With PBEsol+D3, we obtain for CdZnS2 in P3m1 a CBM effective mass of 0.15 m₀. Calculations on PbLaScO4 in I4mm with GGA-PBEsol yield a CBM effective mass of 0.49 m₀. Calculations on Al2PAs in R3m (+3% [0001] uniaxial strain) with r2SCAN+D4 yield a CBM effective mass of 0.32 m₀. Calculations on a 2D form of WS2 with GGA-PBEsol yield a CBM effective mass of 0.30 m₀. With LDA, we obtain for ScIn2BN4 in C2/m a CBM effective mass of 0.14 m₀. Calculations on BaSrTi2O6 in P4/mmm (cell parameters taken from BaSrHf2O6) with r²SCAN (remark: doubtful) yield a CBM effective mass of 0.71 m₀. Calculations on Ta2NbVO10 in Pm with GGA-PBE (remark: doubtful) yield a CBM effective mass of 1.98 m₀. Calculations on MgCdPI in P3m1 with PBEsol+D3(BJ) yield a CBM effective mass of 0.09 m₀.